SOGGA11 gives OsCuC5N6O (I4mm) (remark: doubtful) a mean electron mass of 2.78 electron masses. DFT (LDA) predicts that Li2InBS4 (Fmm2) (remark: doubtful: it includes the strain energy of another functional's geometry) has an energy relative to the I-4 order of 18.21 meV/atom. DFT-PBEsol predicts that Li3CuF6 (R3) (remark: doubtful) has a mean electron mass of 5.33 electron masses. PET-OMat-S (machine-learned potential) gives FeGa2Al6 (P-62m) a volume of 15.9 Å³ per atom. DFT-PBEsol predicts that Co4Ni3 (Cm) has a volume of 10.4 Å³ per atom. PET-OMat-S (machine-learned potential) predicts that ScTiCoIn (P4mm) has a shear modulus (Hill average) of 30.74 GPa, a Young's modulus (Hill average) of 83.26 GPa, an elastic constant C11 of 135.6 GPa, an elastic constant C12 of 61.90 GPa, an elastic constant C13 of 84.37 GPa and an elastic constant C33 of 125.5 GPa. DFT-HSE06 predicts that CuRu4Ni3 (P2/m) has a density of states within about 0.2 eV of the Fermi level of 0.831 states/eV per atom, a shear modulus (Hill average) of 116.6 GPa, a Young's modulus (Hill average) of 303.8 GPa, a Poisson's ratio (Hill average) of 0.303, a longitudinal speed of sound in a polycrystal of 6.144 km/s and a transverse speed of sound in a polycrystal of 3.265 km/s. rev-vdW-DF2 predicts that Ge4SiC3 (Pmm2) (external pressure of 2 GPa) has a volume of 16.5 Å³ per atom. DFT-HSE06 predicts that CsVCl6 (C2/m) has a theoretical band gap of 2.06 eV. DFT-PBEsol predicts that Nb3W4Mo (P4/mmm) (remark: without LO-TO splitting) has a top optical phonon of 277 cm⁻¹. PBE0 predicts that Na2CaBe2F8 (R-3m) has a theoretical smallest direct gap of 10.26 eV. HSE06+D3 gives C2H6Hg (P21/c) (external pressure of 1 GPa) (remark: doubtful) a hole mass (harmonic mean over directions) of 1.849 m_e. LAK gives V2MnAl (P42/mmc) a theoretical band gap of 0.00 eV. rev-vdW-DF2 gives TiPt3Ag2 (Cmmm) (remark: doubtful: it includes the strain energy of another functional's geometry) an energy of formation of -0.41 eV per atom. DFT-r2SCAN predicts that Rb2Pb3Te5 (C2/m) (in the Rb2Ge3Te5 lattice) has a shear modulus (Hill average) of 7.24 GPa, a Young's modulus (Hill average) of 19.96 GPa, a Poisson's ratio (Hill average) of 0.379, a longitudinal speed of sound in a polycrystal of 2.390 km/s and a transverse speed of sound in a polycrystal of 1.054 km/s. DFT-HSE06 gives BaCaRuInO6 (F-43m) (remark: not the ground state) a density of 6.157 g/cm³, a mean distance to the nearest neighbour of 2.132 Å, a lattice constant a of 8.082 Å and a mean distance from the In site to its 6 nearest neighbours of 2.114 Å.